Compound  Space group  Case  Theory  Calculated largest eigenvalue gap in the neighborhood of the Fermi level [eV]  Calculated energy gap between occupied and unoccupied states [eV]
W4S5Se3  P3m1  neutral Se vacancy (site 2 of 3), 36-atom cell  PBE+D3(BJ)  0.444  0.031